Relaxed structures from a DFT study of a free-standing (100) film of 6 cation layers cut from antipolar orthorhombic (Pbca) Hf0.5Zr0.5O2; indexed on a 10.0 × 5.2 × 5.1 Å cell, Hf and Zr in alternate planes, at -1.5% biaxial strain, bare

They can include metastable forms, forms that only their symmetry keeps from distorting, and reference structures, such as a clean host or a free molecule. Many lattices were held, and may come from another functional. Learned potentials proposed many of the starting structures, and made any amorphous part.

A film (6 Hf, 24 O and 6 Zr atoms), relaxed in r2SCAN+rVV10:
36
Lattice="4.9874 0 0 0 5.1599 0 0 0 29.1" pbc="T T F"
O 2.441 1.115 7.011
O 4.944 3.837 7.195
Zr 3.675 2.411 7.914
Hf 1.256 5.065 8.162
O 0.097 1.447 9.023
O 2.5 3.633 8.958
O 2.512 1.044 9.556
O 0.203 4.093 9.851
Hf 1.421 2.583 10.586
Zr 3.988 0.302 10.71
O 3.261 2.331 11.536
O 0.688 1.005 11.662
O 0.766 3.505 12.402
O 3.199 4.815 12.42
Hf 1.36 0.063 13.379
Zr 3.882 2.976 13.354
O 0.101 1.477 14.316
O 2.579 1.565 14.343
O 2.596 4.063 14.741
O 0.131 4.203 14.78
Zr 3.796 0.406 15.741
Hf 1.324 2.637 15.703
O 4.391 2.392 16.492
O 1.969 0.985 16.828
O 2.087 3.541 17.404
O 4.382 0.209 17.688
Zr 3.499 2.301 18.327
Hf 1.135 4.899 18.573
O 0.066 3.176 19.205
O 2.38 1.067 19.497
O 2.382 3.67 20.102
O 4.977 0.726 20.264
Hf 1.084 2.295 20.967
Zr 3.509 4.945 21.203
O 4.796 3.507 21.916
O 2.321 1.112 22.089

A film (6 Hf, 24 O and 6 Zr atoms), relaxed in r2SCAN+rVV10:
36
Lattice="4.9874 0 0 0 5.1599 0 0 0 28.7" pbc="T T F"
O 0.163 3.633 6.99
O 2.674 0.867 7.166
Zr 3.961 2.307 7.877
Hf 1.398 4.815 8.113
O 2.491 3.245 8.818
O 0.101 1.031 8.973
O 0.098 3.585 9.58
O 2.416 0.534 9.879
Hf 1.341 2.255 10.505
Zr 3.965 4.81 10.756
O 3.079 2.731 11.395
O 0.388 0.893 11.669
O 0.502 3.5 12.246
O 3.072 4.909 12.6
Zr 3.654 2.926 13.346
Hf 1.147 5.149 13.372
O 4.863 1.423 14.321
O 2.329 1.563 14.298
O 4.876 4.084 14.727
O 2.358 3.992 14.782
Zr 3.583 0.361 15.691
Hf 1.091 2.582 15.719
O 4.188 2.161 16.632
O 1.697 0.82 16.654
O 1.701 3.412 17.492
O 4.222 4.731 17.477
Zr 3.601 2.986 18.422
Hf 1.099 5.139 18.439
O 2.321 1.468 19.302
O 4.823 1.487 19.302
O 4.884 3.963 19.873
O 2.378 4.165 19.877
Hf 1.189 2.471 20.691
Zr 3.674 0.525 20.789
O 0.387 0.95 21.71
O 2.869 2.082 21.704

A film (6 Hf, 24 O and 6 Zr atoms), relaxed in r2SCAN+rVV10:
36
Lattice="4.9874 0 0 0 5.1599 0 0 0 29.1" pbc="T T F"
O 0.297 3.829 7.004
O 2.803 1.071 7.169
Zr 4.089 2.504 7.887
Hf 1.532 5.015 8.122
O 2.634 3.455 8.843
O 0.238 1.231 8.971
O 0.236 3.785 9.598
O 2.557 0.748 9.879
Hf 1.476 2.454 10.517
Zr 4.086 5.001 10.767
O 3.198 2.933 11.435
O 0.518 1.086 11.659
O 0.621 3.698 12.274
O 3.203 5.125 12.609
Hf 1.274 0.201 13.37
Zr 3.787 3.141 13.385
O 0.015 1.629 14.316
O 2.463 1.751 14.348
O 2.476 4.209 14.783
O 0.028 4.331 14.751
Zr 3.692 0.561 15.715
Hf 1.218 2.781 15.729
O 4.277 2.545 16.491
O 1.871 1.118 16.825
O 1.974 3.667 17.44
O 4.281 0.352 17.664
Zr 3.394 2.421 18.333
Hf 1.016 5.034 18.582
O 4.924 3.327 19.22
O 2.256 1.205 19.502
O 2.256 3.811 20.127
O 4.846 0.875 20.257
Hf 0.961 2.436 20.978
Zr 3.39 5.084 21.213
O 4.677 3.651 21.929
O 2.195 1.249 22.096

A film (6 Hf, 24 O and 6 Zr atoms), relaxed in r2SCAN+rVV10:
36
Lattice="4.9874 0 0 0 5.1599 0 0 0 29.4" pbc="T T F"
O 2.355 4.902 7.001
O 4.843 2.11 7.208
Zr 3.613 3.618 7.866
Hf 1.151 0.912 8.149
O 2.376 2.386 8.744
O 0.046 4.512 9.042
O 2.527 4.846 9.616
O 0.229 1.782 9.947
Hf 1.443 3.349 10.503
Zr 3.948 0.514 10.864
O 2.697 2.065 11.392
O 0.013 4.084 11.812
O 2.48 4.484 12.233
O 4.8 1.349 12.659
Zr 3.548 2.921 13.169
Hf 1.061 0.059 13.568
O 2.289 1.628 14.07
O 0.006 3.66 14.513
O 2.489 4.061 14.887
O 0.206 0.934 15.331
Hf 1.434 2.502 15.833
Zr 3.934 4.8 16.232
O 2.683 1.214 16.742
O 0.016 3.239 17.167
O 2.484 3.639 17.589
O 4.787 0.498 18.007
Zr 3.536 2.048 18.536
Hf 1.054 4.375 18.897
O 2.268 0.784 19.454
O 4.957 2.88 19.784
O 2.449 3.215 20.359
O 0.119 0.182 20.655
Hf 1.343 1.656 21.252
Zr 3.869 4.111 21.534
O 2.639 0.459 22.194
O 0.139 2.827 22.399
